We ran PBE+SOC on ordered W0.5Mo0.5GeSi in P4/mmm, No. 123 and found that its density of states within about 0.2 eV of the Fermi energy is 0.141 states/eV per atom.
We ran DFT-PBE on LaGa2 in P6/mmm (on the lattice of YGa2) and found that its density of states within about 0.2 eV of the Fermi energy is 0.625 states/eV per atom and its average v_F is 4.196 10⁵ m/s.
We ran DFT-PBE on the Ti-Cu-Al compound Ti2CuAl in Pmm2, No. 25 (lattice parameters set to Ru2CuAl values) and found that its density of states within about 0.2 eV of the Fermi energy is 1.170 states/eV per atom and its average v_F is 2.277 10⁵ m/s.
When CsCl-type MgPd is calculated with DFT-PBE, the density of states within about 0.2 eV of the Fermi energy is 0.457 states/eV per atom and the average v_F is 7.907 10⁵ m/s.
When the lanthanum cobalt boride LaCo2B2 in I4/mmm, No. 139 (+1% uniaxial strain parallel to [001]) is calculated with DFT-PBEsol, the density of states within about 0.2 eV of the Fermi energy is 0.434 states/eV per atom, the ħω_p (directional average) is 3.904 eV, the basal-plane Drude plasma energy ħω_p is 3.621 eV, the Drude plasma energy ħω_p along the c axis is 4.416 eV, the ρ × λ (directional average) is 13.64 10⁻¹⁶ Ω m² and the basal-plane ρλ is 15.48 10⁻¹⁶ Ω m².
When B2 AuZn (-0.5% uniaxial strain parallel to [111]) is calculated with DFT-r2SCAN, the density of states within about 0.2 eV of the Fermi energy is 0.222 states/eV per atom, the average v_F is 15.91 10⁵ m/s, the ħω_p (directional average) is 9.751 eV, the basal-plane Drude plasma energy ħω_p is 9.728 eV, the Drude plasma energy ħω_p along the c axis is 9.796 eV and the ρ × λ (directional average) is 8.124 10⁻¹⁶ Ω m².
We ran DFT-PBEsol on AuIn2 in Fm-3m (at 8 GPa) and found that its density of states within about 0.2 eV of the Fermi energy is 0.295 states/eV per atom, its average v_F is 12.55 10⁵ m/s, its ħω_p (directional average) is 7.800 eV and its ρ × λ (directional average) is 11.01 10⁻¹⁶ Ω m².
We ran r2SCAN+SOC on LaAuGe in P63mc (-0.75% biaxial strain in the (0001) plane) (remark: doubtful) and found that its density of states within about 0.2 eV of the Fermi energy is 0.271 states/eV per atom.
We ran DFT-PBE on the titanium tantalum silicide TiTaSi2 in P4/mmm, No. 123 and found that its density of states within about 0.2 eV of the Fermi energy is 0.623 states/eV per atom.
We ran DFT (LDA) on B2 AgSc in Pm-3m, No. 221 and found that its density of states within about 0.2 eV of the Fermi energy is 0.858 states/eV per atom and its average v_F is 4.331 10⁵ m/s.
We ran DFT-r2SCAN on the lanthanum ruthenium silicide LaRu2Si2 in I4/mmm, No. 139 and found that its density of states within about 0.2 eV of the Fermi energy is 0.390 states/eV per atom, its ħω_p (directional average) is 4.166 eV, its basal-plane Drude plasma energy ħω_p is 3.361 eV, its Drude plasma energy ħω_p along the c axis is 5.429 eV, its ρ × λ (directional average) is 17.11 10⁻¹⁶ Ω m² and its basal-plane ρλ is 25.55 10⁻¹⁶ Ω m².
We ran DFT-r2SCAN on Heusler AlRu2Ti in Fm-3m, No. 225 and found that its density of states within about 0.2 eV of the Fermi energy is 0.858 states/eV per atom, its average v_F is 3.433 10⁵ m/s, its ħω_p (directional average) is 4.818 eV and its ρ × λ (directional average) is 8.450 10⁻¹⁶ Ω m².